- Al8P5As3 [Pm]: PBE (remark: doubtful) mean electron mass 0.32 electron masses
- ZnCdMg2O4 [C2/m]: revPBE (remark: doubtful: it includes the strain energy of another functional's geometry) energy of formation -1.71 eV per atom
- MoWCo2O8 [P2], -2.4% [100] uniaxial strain: PET-OMat-S (machine-learned potential) volume 11.2 Å³ per atom
- Cs2SiBrI5 [I4mm]: r2SCAN density 4.413 g/cm³, mean distance to the nearest neighbour 2.936 Å, lattice constant a 8.141 Å, lattice constant c 11.45 Å, mean distance from the Si site to its 6 nearest neighbours 2.650 Å
- β-germanium monotelluride: MACE-MPA-0 (machine-learned potential) energy of formation -0.10 eV per atom [experimental value: GeTe (R3m): formation enthalpy = -7.8 kcal/mol (298 K)]
- MoNbTiSi6 [P2]: PBEsol energy of formation -0.64 eV per atom
- Al6AsP2Sb3 [Cm], ε = +1.6% along [001], all other strain components zero: PBE mean electron mass 0.12 electron masses
- Cs3ZnCl5 [I4/mcm], +3% uniaxial strain along [110]: MACE-MPA-0+D3(BJ) (machine-learned potential) energy relative to the unstrained cell 1.343 meV/atom, uniaxial stress, positive in tension 0.407 GPa
- TaBiSr2O6 [Pmm2], lattice fixed to that of Ca2BiTaO6: PBE (remark: doubtful) hole mass (harmonic mean over directions) 1.054 m_e
- GaTlSb2 [P4/mmm]: SCAN volume 26.5 Å³ per atom
- Cs2RbMn2F7 [I4/mmm]: PBE+U calculated gap between filled and empty bands at the mesh's k-points, which can be wider than the band gap (0 if under 0.1 eV) 4.19 eV
- Ge3Si3N8 [Pm], (001) plane strained biaxially by -3%: PBE (remark: doubtful) hole mass (harmonic mean over directions) 5.650 m_e